Simulation summary

With r²SCAN+U, we obtain for Ag3CoF6 in C2/m a largest atomic moment of 3.12 μB, a magnetisation of 0.00 T and a lead of parallel spins over the best other order of -2.4 meV per magnetic atom.

Calculations on LiYSiO4 in Fdd2 with DFT (r2SCAN) yield a density of 3.67 g/cm³ and a cohesive energy of 6.27 eV/atom.

With DFT (r2SCAN), we obtain for K2TlGdO4 in R-3m a formation energy of -2.05 eV per atom.

With r²SCAN+rVV10, we obtain for TlTaSe3 in Pnma an energy to give off solid Se of 0.42 eV per atom and a mass that the first step gives off as Se of 4.2 %.

With r²SCAN+D4, we obtain for P8S19 in R3 a volume of 29.7 Å³ per atom.

With DFT (r2SCAN), we obtain for KMn4Sb3 in P4/mmm a density of 4.84 g/cm³, an energy above competing phases of -2 meV/atom and a cohesive energy of 3.01 eV/atom.

Calculations on Cs2BiCuCl6 in P63mc with r²SCAN+rVV10 yield a formation energy of -1.61 eV per atom.

With DFT (r2SCAN), we obtain for Rb2K4O3 in I4/mmm a formation energy of -1.12 eV per atom.

Calculations on Be3As2 (beryllium arsenide) in P42/nmc with DFT (r2SCAN) yield a density of 3.96 g/cm³ and a cohesive energy of 3.60 eV/atom.

Calculations on RbAlO2 (rubidium aluminate) in Fd-3m with hybrid DFT (HSE06) yield a calculated least direct gap of 5.09 eV.

With DFT (r2SCAN), we obtain for MgZr2Nb5 in P4/mmm a volume of 19.9 Å³ per atom.

With hybrid DFT (HSE06), we obtain for CrB2O4F2 in Cm a calculated least direct gap of 3.14 eV.

With DFT (PBE), we obtain for defect stannite HgIn2Te4 a net magnetic moment of 0.00 μB per atom.

Calculations on Sr3CaB8O16 in P2 with DFT (r2SCAN) yield a volume of 12.0 Å³ per atom.

Calculations on GdTi2B6 in P6/mmm with DFT (r2SCAN) yield a net magnetic moment of 0.80 μB per atom.

With DFT (r2SCAN), we obtain for Cs3Cu3P2 in R-3m a formation energy of -0.39 eV per atom.